r2SCAN meta-GGA run on YNa2KSi6O15 (Imma), at 300 K finished: intragranular κ_lat along the a axis (grain size 100 nm) = 1.6 W/mK, b-axis lattice thermal conductivity of a single 100 nm grain = 1.4 W/mK, intragrain lattice thermal conductivity along c for a grain size of 100 nm = 1.2 W/mK
r2SCAN meta-GGA run on GaP (P4_2/mnm) finished: highest lattice vibrational frequency = 414 cm⁻¹, highest LO phonon frequency at Γ = 414 cm⁻¹, average phonon frequency ⟨ω⟩ = 245 cm⁻¹, Debye characteristic temperature from the first moment of the phonon spectrum = 469 K, largest gap in the phonon spectrum = 31 cm⁻¹, zero-point energy = 45.5 meV per atom [measured: GaP (F-43m): zone-centre LO phonon 403 cm⁻¹ (300 K, Raman); GaP (cubic, F-43m): Debye temperature 445 K (300 K)]
r²SCAN+rVV10 run on TeS (P1) finished: dω_max/dP = -5.7 cm-1/GPa, Grüneisen parameter of the highest-frequency mode = -0.22, min. Grüneisen γ (modes ≥ 50 cm-1) = -0.38, B0 = 16 GPa
r²SCAN + spin-orbit coupling run on InTlS2-III, CB electrons (remark: The undoped crystal's own electrons and holes change the coefficient by 10 μV/K or more up to 10¹⁸ per cm³ at 600 K and up to 10¹⁹ at 900 K, and the second set's often at heavier doping and lower temperature too. Those values hang on the gap, and on giving electrons and holes the same relaxation time. r2SCAN usually makes a gap too narrow. HSE06 gives these bands a gap of 0.82 eV) finished: maximum S²σ/τ at 300 K = 4.8 ×10¹⁰ W/(m K² s), maximum S²σ/τ at 600 K = 12 ×10¹⁰ W/(m K² s), maximum S²σ/τ at 900 K = 27 ×10¹⁰ W/(m K² s)
r²SCAN + spin-orbit coupling run on AlBiAsO6 (P-31c), CB electrons (remark: The undoped crystal's own electrons and holes change the coefficient by 10 μV/K or more up to 10²¹ per cm³ at 300 K, up to 10²¹ at 600 K and up to 10²¹ at 900 K, and the second set's often at heavier doping and lower temperature too. Those values, of which some even have their sign reversed, hang on the overlap, and on giving electrons and holes the same relaxation time. r2SCAN can close a real gap. HSE06 gives these bands no gap) finished: thermopower S with 1e+18 carriers/cm³ at 300 K = 3 uV/K, thermopower S with 1e+19 carriers/cm³ at 300 K = 2 uV/K, thermopower S with 1e+20 carriers/cm³ at 300 K = -1 uV/K, thermopower S with 1e+21 carriers/cm³ at 300 K = -25 uV/K
r2SCAN meta-GGA run on perovskite RuCaO3 finished: average phonon frequency ⟨ω⟩ = 328 cm⁻¹, Debye characteristic temperature from the first moment of the phonon spectrum = 630 K, largest gap in the phonon spectrum = 0 cm⁻¹, zero-point energy = 61.0 meV per atom, constant-volume specific heat (Cv, 298 K) = 0.527 J/g·K [measured: Debye temperature 370 K (calorimetric, from low-temperature T^3 term, 3 to 10 K)]
r2SCAN meta-GGA run on beta-HgB4O7 finished: vibrational free energy at 50 K = 118 meV per atom, vibrational free energy at 100 K = 117 meV per atom, vibrational free energy at 200 K = 112 meV per atom, vibrational free energy at 298 K = 102 meV per atom, vibrational free energy at 600 K = 48 meV per atom, vibrational free energy at 1000 K = -72 meV per atom
r2SCAN meta-GGA run on SnPO4 (C2/m) (remark: has imaginary modes) finished: most negative phonon frequency = -78 cm⁻¹, highest lattice vibrational frequency = 1196 cm⁻¹